First-principles data

[r2SCAN+rVV10] TiN (100), bare, hydridodimethylaluminium adsorbed on a full inhibitor layer of aniline (bound by aniline → C6H6N* + ½ H2; 4.5 per nm²), less one molecule per cell,, 1.78 nm² supercell: shortest distance from the molecule's C to the surface's Ti = 2.67 Å, shortest distance from the molecule's H to the surface's Ti = 1.87 Å, shortest distance from the molecule's Al to an inhibitor's N = 2.00 Å, height of the precursor's Al above the undisturbed layer's top heavy atom = -3.0 Å, net Bader charge of the adsorbed molecule = 0.12 e